Simulation summary

We ran r²SCAN on an H atom (neighbours Zn at 1.62 Å (which has 3 O), In at 2.12 Å (4 O); nearest O at 2.73 and 2.83 Å) at an O vacancy holding two H (charge 0; as two H on metals; the missing O was bonded to 2 In and 2 Zn; nearest metals Zn at 1.9 Å, In at 2.4 Å, Zn at 2.6 Å, In at 2.8 Å and Zn at 3.0 Å) in amorphous In-Zn oxide (In:Zn = 1:2) (remark: such values missed their lab check, which had only other elements; a learned potential made the glass) and found that its quadrupolar coupling C_Q(²H) is 0.049 MHz and its electric-field-gradient (EFG) asymmetry η is 0.51.

When an H atom (neighbours Zn at 1.58 Å (which has 3 O); nearest O at 2.53 and 3.04 Å; H at 1.54 Å) at two interstitial H from a split H2 (charge 0; as one H on metal and a hydroxyl; the metals nearest to either H are Zn at 1.6 Å, Ga at 2.5 Å, Zn at 2.5 Å, Ga at 3.2 Å and In at 3.7 Å) in low-density amorphous structure of InGaZnO₄ at 4.75 grams per cubic centimetre is calculated with r²SCAN (remark: such values missed their lab check, which had only other elements; a learned potential made the glass), the quadrupolar coupling C_Q(²H) is 0.062 MHz and the electric-field-gradient (EFG) asymmetry η is 0.22.

We ran HSE06 on r2SCAN geometries on an H atom (neighbours Zn at 1.57 Å (which has 3 O), Zn at 1.70 Å (3 O); nearest O at 2.44 and 2.47 Å) at an O vacancy with one H 2.2 Å away (charge -1; as H on metal; the missing O was bonded to 4 Zn; the metals nearest to the vacant site are Zn at 1.6 Å, Zn at 1.6 Å, Zn at 1.9 Å, Zn at 2.3 Å and Zn at 3.4 Å) in a-InZnO (In:Zn = 1:5) (remark: such values missed their lab check, which had only other elements; a learned potential made the glass; it may ionize in a larger cell; metals trap two of the electrons, and in HSE06 such forms are almost never as stable as charge +1) and found that its quadrupolar coupling C_Q(²H) is 0.067 MHz and its electric-field-gradient (EFG) asymmetry η is 0.49.

We ran r²SCAN on an H atom (neighbours Ga at 1.72 Å (which has 5 O), Zn at 2.18 Å (4 O), In at 2.18 Å (5 O); nearest O at 2.41 and 2.42 Å) at interstitial H (charge -1; as H on metal; nearest metals Ga at 1.7 Å, Zn at 2.2 Å, In at 2.2 Å, Zn at 2.8 Å and In at 3.1 Å) in non-crystalline In–Ga–Zn oxide with [In]:[Ga]:[Zn] = 1:1:2 (remark: such values missed their lab check, which had only other elements; a learned potential made the glass; usually not the lowest form at this charge) and found that its quadrupolar coupling C_Q(²H) is 0.032 MHz and its electric-field-gradient (EFG) asymmetry η is 0.75.

When an H atom (neighbours Zn at 1.62 Å (which has 3 O), In at 2.07 Å (5 O); nearest O at 2.64 and 2.76 Å) at an O vacancy holding one H (charge -1; as H on metal; the missing O was bonded to 1 In, 1 Ga and 2 Zn; nearest metals Ga at 2.0 Å, Zn at 2.1 Å, Zn at 2.1 Å, In at 2.5 Å and Ga at 3.3 Å) in amorphous In-Ga-Zn oxide (In:Ga:Zn = 3:1:2) is calculated with HSE06 on r2SCAN geometries (remark: such values missed their lab check, which had only other elements; a learned potential made the glass; it may ionize in a larger cell; metals trap two of the electrons, and in HSE06 such forms are almost never as stable as charge +1), the quadrupolar coupling C_Q(²H) is 0.069 MHz and the electric-field-gradient (EFG) asymmetry η is 0.15.

We ran HSE06 on r2SCAN geometries on an H atom (of a hydroxyl; nearest O at 0.977 and 2.00 Å; its O has Ga at 1.89 Å (which has 4 O), Zn at 2.10 Å (5 O), Zn at 2.21 Å (4 O)) at interstitial H (charge +1; as a hydroxyl; nearest metals Zn at 2.3 Å, Ga at 2.5 Å, Ga at 2.6 Å, Zn at 2.7 Å and Ga at 3.1 Å) in non-crystalline In–Ga–Zn oxide with [In]:[Ga]:[Zn] = 1:3:6 (remark: such values missed their lab check, which had only other elements; a learned potential made the glass) and found that its quadrupolar coupling C_Q(²H) is 0.262 MHz and its electric-field-gradient (EFG) asymmetry η is 0.01.

When an H atom (neighbours Zn at 1.64 Å (which has 3 O), In at 2.07 Å (5 O); nearest O at 2.49 and 2.58 Å) at an O vacancy holding one H (charge -1; as H on metal; the missing O was bonded to 2 In and 2 Zn; nearest metals Zn at 1.9 Å, In at 1.9 Å, Zn at 2.1 Å, In at 2.4 Å and Zn at 2.7 Å) in a-InZnO (In:Zn = 1:3) is calculated with LAK on r2SCAN geometries (remark: such values missed their lab check, which had only other elements; a learned potential made the glass; it may ionize in a larger cell; metals trap two of the electrons, and in HSE06 such forms are almost never as stable as charge +1), the quadrupolar coupling C_Q(²H) is 0.069 MHz and the electric-field-gradient (EFG) asymmetry η is 0.07.

We ran LAK on r2SCAN geometries on an H atom (neighbours Ga at 1.54 Å (which has 5 O); nearest O at 2.21 and 2.37 Å) at interstitial H (charge -1; as H on metal; nearest metals Ga at 1.5 Å, Ga at 2.5 Å, Ga at 2.7 Å, In at 2.9 Å and In at 3.2 Å) in non-crystalline In–Ga–Zn oxide with [In]:[Ga]:[Zn] = 2:3:1 (remark: such values missed their lab check, which had only other elements; a learned potential made the glass; usually not the lowest form at this charge) and found that its quadrupolar coupling C_Q(²H) is 0.082 MHz and its electric-field-gradient (EFG) asymmetry η is 0.05.

We ran HSE06 on r2SCAN geometries on an H atom (of a hydroxyl; nearest O at 0.981 and 1.82 Å; its O has Ga at 1.83 Å (which has 4 O), Zn at 1.92 Å (4 O)) at interstitial H (charge +1; as a hydroxyl; nearest metals Ga at 2.4 Å, Zn at 2.6 Å, Ga at 2.7 Å, Ga at 2.9 Å and Zn at 3.0 Å) in amorphous In-Ga-Zn oxide (In:Ga:Zn = 1:3:2) (remark: such values missed their lab check, which had only other elements; a learned potential made the glass) and found that its quadrupolar coupling C_Q(²H) is 0.241 MHz and its electric-field-gradient (EFG) asymmetry η is 0.09.

When an H atom (of a hydroxyl; nearest O at 0.992 and 1.74 Å; its O has In at 2.14 Å (which has 5 O), In at 2.24 Å (6 O)) at two interstitial H from a split H2 (charge 0; as one H on metal and a hydroxyl; the metals nearest to either H are Zn at 1.6 Å, Zn at 1.7 Å, In at 2.6 Å, Zn at 2.6 Å and In at 2.6 Å) in a-InZnO (In:Zn = 2:1) is calculated with r²SCAN (remark: such values missed their lab check, which had only other elements; a learned potential made the glass), the quadrupolar coupling C_Q(²H) is 0.212 MHz and the electric-field-gradient (EFG) asymmetry η is 0.05.

When an H atom (of a hydroxyl; nearest O at 0.986 and 1.74 Å; its O has Ga at 1.86 Å (which has 4 O), In at 2.26 Å (5 O)) at interstitial H (charge -1; as a hydroxyl; nearest metals Ga at 2.4 Å, In at 2.7 Å, Ga at 2.8 Å, Ga at 3.1 Å and Ga at 3.2 Å) in a-InGaO (In:Ga = 1:2) is calculated with LAK on r2SCAN geometries (remark: such values missed their lab check, which had only other elements; a learned potential made the glass; metals trap two of the electrons, and in HSE06 such forms are almost never as stable as charge +1; includes a lasting rearrangement of the glass), the quadrupolar coupling C_Q(²H) is 0.230 MHz and the electric-field-gradient (EFG) asymmetry η is 0.09.

We ran r²SCAN on an H atom (of a hydroxyl; nearest O at 0.984 and 1.69 Å; its O has Ga at 1.93 Å (which has 5 O), Zn at 2.04 Å (5 O)) at interstitial H (charge -1; as a hydroxyl; nearest metals Zn at 2.6 Å, Ga at 2.6 Å, Zn at 2.7 Å, Zn at 2.8 Å and Ga at 2.9 Å) in a-GaZnO (Ga:Zn = 1:1) (remark: such values missed their lab check, which had only other elements; a learned potential made the glass; metals trap two of the electrons) and found that its quadrupolar coupling C_Q(²H) is 0.229 MHz and its electric-field-gradient (EFG) asymmetry η is 0.05.

When an H atom (of a hydroxyl; nearest O at 0.970 and 1.91 Å; its O has Zn at 1.97 Å (which has 5 O), Zn at 2.07 Å (5 O), Zn at 2.09 Å (5 O)) at interstitial H (charge +1; as a hydroxyl; nearest metals Zn at 2.4 Å, Zn at 2.4 Å, Zn at 2.5 Å, Zn at 2.7 Å and In at 2.7 Å) in amorphous In-Ga-Zn oxide (In:Ga:Zn = 1:1:4) is calculated with r²SCAN (remark: such values missed their lab check, which had only other elements; a learned potential made the glass), the quadrupolar coupling C_Q(²H) is 0.272 MHz and the electric-field-gradient (EFG) asymmetry η is 0.02.

We ran LAK on r2SCAN geometries on an H atom (neighbours Ga at 1.54 Å (which has 3 O); nearest O at 2.61 and 2.86 Å) at an O vacancy holding one H (charge -1; as H on metal; the missing O was bonded to 3 Ga; nearest metals Ga at 1.8 Å, Ga at 1.8 Å, Ga at 1.9 Å, Zn at 3.6 Å and Ga at 3.6 Å) in a-GaZnO (Ga:Zn = 5:1) (remark: such values missed their lab check, which had only other elements; a learned potential made the glass; metals trap two of the electrons) and found that its quadrupolar coupling C_Q(²H) is 0.083 MHz and its electric-field-gradient (EFG) asymmetry η is 0.09.

When an H atom (neighbours Ga at 1.62 Å (which has 3 O), Zn at 1.73 Å (3 O); nearest O at 2.72 and 2.72 Å) at an O vacancy with one H 2.1 Å away (charge +1; as H on metal; the missing O was bonded to 3 Ga; the metals nearest to the vacant site are Ga at 1.9 Å, Ga at 2.2 Å, Ga at 2.4 Å, Zn at 2.6 Å and Zn at 2.7 Å) in a-GaZnO (Ga:Zn = 1:2) is calculated with LAK on r2SCAN geometries (remark: such values missed their lab check, which had only other elements; a learned potential made the glass), the quadrupolar coupling C_Q(²H) is 0.069 MHz and the electric-field-gradient (EFG) asymmetry η is 0.47.

When an H atom (neighbours Ga at 1.58 Å (which has 4 O); nearest O at 2.57 and 2.62 Å; H at 2.26 Å) at an O vacancy holding two H (charge 0; as two H on metals; the missing O was bonded to 3 Ga; nearest metals Ga at 1.8 Å, Ga at 1.9 Å, Ga at 2.0 Å, Ga at 2.8 Å and Ga at 3.2 Å) in amorphous Ga2O3 is calculated with r²SCAN (remark: such values missed their lab check, which had only other elements; a learned potential made the glass), the quadrupolar coupling C_Q(²H) is 0.072 MHz and the electric-field-gradient (EFG) asymmetry η is 0.06.

When an H atom (neighbours Ga at 1.62 Å (which has 3 O), In at 2.19 Å (5 O); nearest O at 2.57 and 2.75 Å) at an O vacancy holding one H (charge +1; as H on metal; the missing O was bonded to 1 In and 2 Ga; nearest metals Ga at 1.9 Å, Ga at 2.1 Å, In at 2.2 Å, Ga at 3.6 Å and Ga at 3.6 Å) in a-InGaO (In:Ga = 1:5) is calculated with r²SCAN (remark: such values missed their lab check, which had only other elements; a learned potential made the glass), the quadrupolar coupling C_Q(²H) is 0.067 MHz and the electric-field-gradient (EFG) asymmetry η is 0.24.

When an H atom (of a hydroxyl; nearest O at 1.005 and 1.56 Å; its O has Zn at 1.91 Å (which has 5 O), In at 2.10 Å (5 O)) at interstitial H (charge -1; as a hydroxyl; nearest metals Zn at 2.3 Å, Zn at 2.6 Å, In at 2.7 Å, In at 2.7 Å and In at 3.0 Å) in amorphous In-Zn oxide (In:Zn = 5:1) is calculated with HSE06 on r2SCAN geometries (remark: such values missed their lab check, which had only other elements; a learned potential made the glass; it may ionize in a larger cell; metals trap two of the electrons, and in HSE06 such forms are almost never as stable as charge +1; includes a lasting rearrangement of the glass), the quadrupolar coupling C_Q(²H) is 0.174 MHz and the electric-field-gradient (EFG) asymmetry η is 0.12.